compound & space group & system & theory & remark & isotropic ³¹P hyperfine coupling a [MHz] & axial ³¹P hyperfine coupling b (A∥ = a + 2b) [MHz] \\
\hline
zinc blende InP & - & native In interstitial, charge +2, spin 1/2, about Td symmetry, nucleus: P with 4 In at 2.54 to 2.57 Å, 6.46 Å from the atom with the most spin, mean of 12 alike & r²SCAN on HSE06 geometries & the isotropic part lacks core polarization & 18.4 & 3.88 \\
zinc-blende GaP & F-43m & interstitial Ga, charge +2, spin 1/2, about Td symmetry, nucleus: P with 4 Ga at 2.34 to 2.37 Å, 5.96 Å from the atom with the most spin, mean of 12 alike & HSE06 & the isotropic part lacks core polarization & 7.74 & 2.88 \\
4H-SiC & P6_3mc, hexagonal & complex of H in an interstitial position and a P-for-Si substitution, 4H polytype, charge +1, spin 1/2, on the hexagonal site of Si, about C3v symmetry, nucleus: P with 1 H at 1.75 Å and 3 C at 1.77 Å, part of the defect and with the most spin & PBEsol on HSE06 geometries & this charge is never the stable one; the isotropic part lacks core polarization; in a test radical the isotropic part was over 25% off the all-electron value & 340 & 169 \\